Calculated properties

beta-SO3 (P21/c) by r²SCAN+rVV10 => density 2.48 g/cm3, crystal binding energy relative to isolated atoms 4.04 eV atom⁻¹ [measured: density 2.42 g/cm³ (asbestos-like form); SO3 (phase not stated): cohesive energy 1480.8 kJ/mol (enthalpy of atomisation at 298 K)]
Na2Au6Zn11 (R-3m) by DFT (r2SCAN) => density 10.12 g/cm3, energy above the lowest-energy combination of other phases 2 meV atom⁻¹, crystal binding energy relative to isolated atoms 2.26 eV atom⁻¹, Fermi-level density of states 0.24 per eV per atom
Li3LuSb2 (P-3m1) by DFT (r2SCAN) => density 5.89 g/cm3, energy above the lowest-energy combination of other phases -8 meV atom⁻¹, crystal binding energy relative to isolated atoms 3.27 eV atom⁻¹
LuMoCS (P63mc) by DFT (PBE) => density 9.00 g/cm3, crystal binding energy relative to isolated atoms 6.06 eV atom⁻¹, Fermi-level density of states 0.53 per eV per atom